- amorphous In-Zn oxide (In:Zn = 1:3), O atom (bonded to 3 In; to 3 In and 1 Zn without the defect; 3.10 Å from the defect) at interstitial H (charge +1; as a hydroxyl; nearest metals Zn at 2.3 Å, In at 2.5 Å, In at 2.5 Å, In at 2.7 Å and In at 2.8 Å): LAK on r2SCAN geometries (remark: such values missed their lab check; a learned potential made the glass) oxygen-17 quadrupolar coupling C_Q 4.46 MHz
- In-Ga-Zn oxide (amorphous, 4:1:1 metal atomic ratio), O atom (bonded to 4 In; 2.71 Å from the defect) at two interstitial H from a split H2 (charge 0; as one H on metal and a hydroxyl; the metals nearest to either H are In at 1.8 Å, In at 2.6 Å, In at 2.6 Å, In at 2.6 Å and In at 2.7 Å): LAK on r2SCAN geometries (remark: such values missed their lab check; a learned potential made the glass) oxygen-17 quadrupolar coupling C_Q 1.57 MHz
- In-Ga-Zn oxide (amorphous, 2:1:3 metal atomic ratio), O atom (bonded to 1 In and 3 Zn; 3.86 Å from the defect) at an O vacancy (charge 0; the missing O was bonded to 1 In and 2 Zn; nearest metals Zn at 1.2 Å, In at 1.8 Å, Zn at 2.5 Å, Zn at 3.3 Å and Zn at 3.3 Å): LAK on r2SCAN geometries (remark: such values missed their lab check; a learned potential made the glass) oxygen-17 quadrupolar coupling C_Q -2.79 MHz
- amorphous In-Ga mixed oxide with a molar In-to-Ga ratio of 2:1, O atom (bonded to 2 In and 1 Ga; to 2 In and 2 Ga without the defect; 3.40 Å from the defect) at interstitial H (charge -1; as a hydroxyl; nearest metals In at 2.8 Å, In at 2.9 Å, Ga at 2.9 Å, In at 3.0 Å and In at 3.1 Å): r2SCAN (remark: such values missed their lab check; a learned potential made the glass; metals trap two of the electrons, and in HSE06 such forms are almost never as stable as charge +1; includes a lasting rearrangement of the glass; the sign means little, as η is near 1) oxygen-17 quadrupolar coupling C_Q -4.66 MHz, EFG asymmetry parameter η 0.94